In2GaSb3 in Imm2 by PBEsol => elastic Debye temperature 210.4 K
Ga3NPAs in Imm2 by PET-OMAD-S (machine-learned potential) => elastic Debye temperature 387.5 K
tetragonal MgAl2HfO6 in P4/mmm by r²SCAN+rVV10 => elastic Debye temperature 723.6 K
tetragonal TlAl2P3 in I-4m2 by LDA => elastic Debye temperature 357.6 K